Calculated properties

compound	space group	method	result
AgCuCr$_4$Se$_8$	F-43m	r2SCAN	principal EFG component V$_{zz}$ at the Ag site 0.00 ×10²¹ V/m²; principal EFG component V$_{zz}$ at the Cu site 0.00 ×10²¹ V/m²; principal EFG component V$_{zz}$ at the Cr site -0.54 ×10²¹ V/m²; EFG asymmetry parameter η at the Cr site 0.00; Cr NQCC (absolute value) 1.97 MHz; frequency of the uppermost Cr NQR line 0.987 MHz
Ba$_3$Pb$_2$PaO$_9$	P-3m1	r2SCAN	principal EFG component V$_{zz}$ at the Pb site -0.84 ×10²¹ V/m²; EFG asymmetry parameter η at the Pb site 0.00
NbPtSi	Pnma	r2SCAN	principal EFG component V$_{zz}$ at the Nb site -2.56 ×10²¹ V/m²; EFG asymmetry parameter η at the Nb site 0.89; Nb NQCC (absolute value) 19.8 MHz; frequency of the uppermost Nb NQR line 3.08 MHz; principal EFG component V$_{zz}$ at the Si site 0.86 ×10²¹ V/m²; EFG asymmetry parameter η at the Si site 0.09
CdRuCl$_6$	C2/m	r2SCAN+rVV10	principal EFG component V$_{zz}$ at the Cd site -5.24 ×10²¹ V/m²; EFG asymmetry parameter η at the Cd site 0.11; principal EFG component V$_{zz}$ at the Ru site -20.8 ×10²¹ V/m²; EFG asymmetry parameter η at the Ru site 0.00; Ru NQCC (absolute value) 232 MHz; frequency of the uppermost Ru NQR line 69.6 MHz
SrLaNi2P2	P-3m1	r2SCAN	principal EFG component V$_{zz}$ at the P site -1.81 ×10²¹ V/m²; EFG asymmetry parameter η at the P site 0.00
RbAcPd$_2$H$_6$	C2/c	r2SCAN	principal EFG component V$_{zz}$ at the Rb site 4.27 ×10²¹ V/m²; EFG asymmetry parameter η at the Rb site 0.38; Rb NQCC (absolute value) 13.8 MHz; frequency of the uppermost Rb NQR line 7.05 MHz; principal EFG component V$_{zz}$ at the Ac site 15.2 ×10²¹ V/m²; EFG asymmetry parameter η at the Ac site 0.31
SnBi	Fmmm	r2SCAN+rVV10	principal EFG component V$_{zz}$ at the Sn site 6.26 ×10²¹ V/m²; EFG asymmetry parameter η at the Sn site 0.69; principal EFG component V$_{zz}$ at the Bi site -4.93 ×10²¹ V/m²; EFG asymmetry parameter η at the Bi site 0.05; Bi NQCC (absolute value) 50.3 MHz; frequency of the uppermost Bi NQR line 8.38 MHz
Ba$_2$PdAg$_3$Sn$_4$	P-4m2	r2SCAN	principal EFG component V$_{zz}$ at the Ba site 1.09 ×10²¹ V/m²; EFG asymmetry parameter η at the Ba site 0.58; Ba NQCC (absolute value) 6.24 MHz; frequency of the uppermost Ba NQR line 3.29 MHz; principal EFG component V$_{zz}$ at the Pd site 2.75 ×10²¹ V/m²; EFG asymmetry parameter η at the Pd site 0.00
MgRhGa	I4mm	r2SCAN	principal EFG component V$_{zz}$ at the Ga site -0.76 ×10²¹ V/m²; EFG asymmetry parameter η at the Ga site 0.00; Ga NQCC (absolute value) 3.14 MHz; frequency of the uppermost Ga NQR line 1.57 MHz
YPtZn	Cmcm	r2SCAN	principal EFG component V$_{zz}$ at the Y site 3.96 ×10²¹ V/m²; EFG asymmetry parameter η at the Y site 0.40; principal EFG component V$_{zz}$ at the Zn site 7.27 ×10²¹ V/m²; EFG asymmetry parameter η at the Zn site 0.47; Zn NQCC (absolute value) 21.5 MHz; frequency of the uppermost Zn NQR line 6.19 MHz
LaRh$_2$Cu$_4$	I4/mmm	r2SCAN	principal EFG component V$_{zz}$ at the La site -0.29 ×10²¹ V/m²; EFG asymmetry parameter η at the La site 0.00; La NQCC (absolute value) 1.46 MHz; frequency of the uppermost La NQR line 0.314 MHz; principal EFG component V$_{zz}$ at the Rh site 3.32 ×10²¹ V/m²; EFG asymmetry parameter η at the Rh site 0.00
AgBiCuO$_4$	Imma	r2SCAN+U	principal EFG component V$_{zz}$ at the Ag site 5.13 ×10²¹ V/m²; EFG asymmetry parameter η at the Ag site 0.11; principal EFG component V$_{zz}$ at the Bi site -20.6 ×10²¹ V/m²; EFG asymmetry parameter η at the Bi site 0.93; Bi NQCC (absolute value) 210 MHz; frequency of the uppermost Bi NQR line 32.4 MHz
Au$_7$Ga$_3$Sn	C2/m	r2SCAN	principal EFG component V$_{zz}$ at the Sn site -25.1 ×10²¹ V/m²; EFG asymmetry parameter η at the Sn site 0.64
Hf$_2$ZrAlN	Cmcm	r2SCAN	principal EFG component V$_{zz}$ at the N site -0.65 ×10²¹ V/m²; EFG asymmetry parameter η at the N site 0.57; N NQCC (absolute value) 0.320 MHz; frequency of the uppermost N NQR line 0.286 MHz
C$_{13}$H$_{24}$OS$_2$	P2$_1$	r2SCAN+rVV10	principal EFG component V$_{zz}$ at the O site 15.6 ×10²¹ V/m²; EFG asymmetry parameter η at the O site 0.31; O NQCC (absolute value) 9.68 MHz; frequency of the uppermost O NQR line 2.85 MHz
La2MnTiO6	P21/c	r2SCAN+U	principal EFG component V$_{zz}$ at the La site -11.7 ×10²¹ V/m²; EFG asymmetry parameter η at the La site 0.18; La NQCC (absolute value) 58.2 MHz; frequency of the uppermost La NQR line 12.4 MHz; principal EFG component V$_{zz}$ at the Mn site 0.43 ×10²¹ V/m²; EFG asymmetry parameter η at the Mn site 0.85
Ru$_2$InSn	P4/mmm	r2SCAN	principal EFG component V$_{zz}$ at the Ru site -0.14 ×10²¹ V/m²; EFG asymmetry parameter η at the Ru site 0.00; Ru NQCC (absolute value) 1.54 MHz; frequency of the uppermost Ru NQR line 0.461 MHz; principal EFG component V$_{zz}$ at the In site 1.70 ×10²¹ V/m²; EFG asymmetry parameter η at the In site 0.00
RbAcNb$_2$O$_7$	P4/mmm	r2SCAN	principal EFG component V$_{zz}$ at the Nb site -1.63 ×10²¹ V/m²; EFG asymmetry parameter η at the Nb site 0.00; Nb NQCC (absolute value) 12.6 MHz; frequency of the uppermost Nb NQR line 2.10 MHz
Rb2YZn3F12	R-3m	r2SCAN	principal EFG component V$_{zz}$ at the Rb site -0.62 ×10²¹ V/m²; EFG asymmetry parameter η at the Rb site 0.00; Rb NQCC (absolute value) 2.00 MHz; frequency of the uppermost Rb NQR line 0.999 MHz; principal EFG component V$_{zz}$ at the Y site 9.95 ×10²¹ V/m²; EFG asymmetry parameter η at the Y site 0.00
Mg2Pd3O8	C2/m	r2SCAN	principal EFG component V$_{zz}$ at the Mg site 0.78 ×10²¹ V/m²; EFG asymmetry parameter η at the Mg site 0.19; Mg NQCC (absolute value) 3.77 MHz; frequency of the uppermost Mg NQR line 1.12 MHz
Ca$_2$Pd$_2$Ga	Immm	r2SCAN	principal EFG component V$_{zz}$ at the Ca site -2.35 ×10²¹ V/m²; EFG asymmetry parameter η at the Ca site 0.58; Ca NQCC (absolute value) 2.32 MHz; frequency of the uppermost Ca NQR line 0.479 MHz; principal EFG component V$_{zz}$ at the Pd site -11.1 ×10²¹ V/m²; EFG asymmetry parameter η at the Pd site 0.75
SrIn$_4$Ge$_2$	Cmmm	r2SCAN	principal EFG component V$_{zz}$ at the Sr site 4.58 ×10²¹ V/m²; EFG asymmetry parameter η at the Sr site 0.06; Sr NQCC (absolute value) 33.8 MHz; frequency of the uppermost Sr NQR line 5.63 MHz; principal EFG component V$_{zz}$ at the Ge site 3.84 ×10²¹ V/m²; EFG asymmetry parameter η at the Ge site 0.11
U$_4$Ru$_7$Ge$_6$	Im-3m	r2SCAN	principal EFG component V$_{zz}$ at the Ge site 1.61 ×10²¹ V/m²; EFG asymmetry parameter η at the Ge site 0.00; Ge NQCC (absolute value) 7.65 MHz; frequency of the uppermost Ge NQR line 1.27 MHz
Sr$_3$NbAs$_4$	Pnma	r2SCAN+rVV10	principal EFG component V$_{zz}$ at the Nb site 5.44 ×10²¹ V/m²; EFG asymmetry parameter η at the Nb site 0.28; Nb NQCC (absolute value) 42.1 MHz; frequency of the uppermost Nb NQR line 6.97 MHz
La$_2$Rh$_4$GeP$_3$	P-4m2	r2SCAN	principal EFG component V$_{zz}$ at the La site -2.98 ×10²¹ V/m²; EFG asymmetry parameter η at the La site 0.44; La NQCC (absolute value) 14.9 MHz; frequency of the uppermost La NQR line 3.12 MHz; principal EFG component V$_{zz}$ at the Ge site -10.7 ×10²¹ V/m²; EFG asymmetry parameter η at the Ge site 0.00
WNi$_9$Sn$_2$	P4/mmm	r2SCAN	principal EFG component V$_{zz}$ at the W site 7.24 ×10²¹ V/m²; EFG asymmetry parameter η at the W site 0.00; principal EFG component V$_{zz}$ at the Sn site 1.56 ×10²¹ V/m²; EFG asymmetry parameter η at the Sn site 0.00
Ni$_2$Rh$_9$Cu	P4/mmm	r2SCAN	principal EFG component V$_{zz}$ at the Ni site 0.43 ×10²¹ V/m²; EFG asymmetry parameter η at the Ni site 0.00; Ni NQCC (absolute value) 1.68 MHz; frequency of the uppermost Ni NQR line 0.841 MHz; principal EFG component V$_{zz}$ at the Cu site 0.10 ×10²¹ V/m²; EFG asymmetry parameter η at the Cu site 0.00
CaBi2Ta2O9	C2/m	r2SCAN	principal EFG component V$_{zz}$ at the Ca site 0.27 ×10²¹ V/m²; EFG asymmetry parameter η at the Ca site 0.22; Ca NQCC (absolute value) 0.269 MHz; frequency of the uppermost Ca NQR line 0.057 MHz; principal EFG component V$_{zz}$ at the Bi site -51.2 ×10²¹ V/m²; EFG asymmetry parameter η at the Bi site 0.08
CaY$_4$Ag$_5$	P4/mmm	r2SCAN	principal EFG component V$_{zz}$ at the Ca site -0.92 ×10²¹ V/m²; EFG asymmetry parameter η at the Ca site 0.00; Ca NQCC (absolute value) 0.905 MHz; frequency of the uppermost Ca NQR line 0.194 MHz
C$_{16}$H$_7$CuN$_9$	P-1	r2SCAN+rVV10	principal EFG component V$_{zz}$ at the Cu site -14.7 ×10²¹ V/m²; EFG asymmetry parameter η at the Cu site 0.02; Cu NQCC (absolute value) 78.1 MHz; frequency of the uppermost Cu NQR line 39.0 MHz
Y$_2$InSn$_3$	Cmmm	r2SCAN	principal EFG component V$_{zz}$ at the Y site -1.68 ×10²¹ V/m²; EFG asymmetry parameter η at the Y site 0.63; principal EFG component V$_{zz}$ at the In site 10.4 ×10²¹ V/m²; EFG asymmetry parameter η at the In site 0.56; In NQCC (absolute value) 194 MHz; frequency of the uppermost In NQR line 31.5 MHz
TaCoAu	Cmcm	r2SCAN	principal EFG component V$_{zz}$ at the Ta site 8.56 ×10²¹ V/m²; EFG asymmetry parameter η at the Ta site 0.79; Ta NQCC (absolute value) 656 MHz; frequency of the uppermost Ta NQR line 131 MHz; principal EFG component V$_{zz}$ at the Co site 3.65 ×10²¹ V/m²; EFG asymmetry parameter η at the Co site 0.60